First-principles data

Crystal	System	Method	Remark	ΔH(298 K) relative to separated reactants [kJ mol⁻¹]
the reactant complex of the gas-phase protolysis ReF6 + (CH3)2NNH2 → Re(CH3N(CH3)NH)F5 + HF	doublet	r²SCAN-D4//ωB97X-D3(BJ)	not checked against measurements; strong spin-orbit coupling is left out	-79.9
exit-channel complex of the gas-phase Nb(CH3)3Cl2 + NH2 → Nb(CH2)(CH3)2Cl2 + NH3 abstraction	doublet	PBE0-D3(BJ)//ωB97X-D3(BJ)	not checked against measurements	-80.6
product adduct in the gas-phase ligand-exchange reaction of MoH2(O)Cl2 with AlH3 to give MoH3(O)Cl and AlH2Cl	singlet	PBE0-D3(BJ)//ωB97X-D3(BJ) (ωB97X-V for some structures)	not checked against measurements	-222.9
the reactant complex of the gas-phase abstraction Al(C2H5)3 + Br → Al(C2H4)(C2H5)2 + HBr	doublet	ωB97M-V//ωB97X-D3(BJ)	not checked against measurements	-165.7
reactant complex of the gas-phase abstraction Cu(iPr-amd) + O → Cu(CH3CH(CH3)NC(CH2)NCH(CH3)CH3) + OH	triplet; iPr-amd: N,N'-diisopropylacetamidinate	PBE0-D3(BJ)//ωB97X-D3(BJ)	not checked against measurements	-267.4
the product complex of the gas-phase abstraction Si(OCH3)4 + F → Si(OCH2)(OCH3)3 + HF	doublet	PBE0-D3(BJ)//ωB97X-D3(BJ)	not checked against measurements	-195.3
reactant complex of the gas-phase reaction Mo(MeCp)(CO)(NO) + SiH3NHSiH3 → MoH(N(SiH3)2)(MeCp)(CO)(NO)	singlet; second reactant: a molecular model of an imide bridge; surface modeled: silicon nitride	ωB97M-V//ωB97X-D3(BJ)	not checked against measurements	-161.9
pre-reaction complex for the gas-phase abstraction reaction MoO2Br2 + GeH3 → MoO2Br + GeH3Br	doublet	r²SCAN-D4//ωB97X-D3(BJ)	not checked against measurements	-9.6